Simulation summary

| Crystal | Symmetry | System | Functional | Cell volume per atom [A^3/atom] |
|---|---|---|---|---|
| ordered Sn0.125Ge0.125Si0.75 | I-4 | (100) plane strained biaxially by -1.2% | hybrid DFT (HSE06) | 21.6 |
| spinel ZnGa2O4 | - | - | DFT (PBEsol) | 10.4 |